When ZnIn3AsSe4 (P1) is calculated with r2SCAN+rVV10, the bulk modulus is 37 GPa.

When orthorhombic Cu5Rb3Se5 (#44) is calculated with r2SCAN+rVV10, the bulk modulus is 28 GPa.

We ran r2SCAN+rVV10 on rhombohedral Ge2SbTe2 (#160) and found that its bulk modulus is 35 GPa.

When tetragonal TaCuLi2Te4 (#111) is calculated with DFT (r2SCAN), the bulk modulus is 12 GPa.

We ran r2SCAN+rVV10 on cubic Bi3Tl (#229) and found that its bulk modulus is 49 GPa.

When hexagonal Mo3TiN4 (#186) is calculated with DFT (r2SCAN), the bulk modulus is 320 GPa.

We ran DFT (r2SCAN) on hexagonal AlInY (#194) and found that its bulk modulus is 70 GPa.

We ran DFT (r2SCAN) on tetragonal BeFeGe (#107) and found that its bulk modulus is 189 GPa.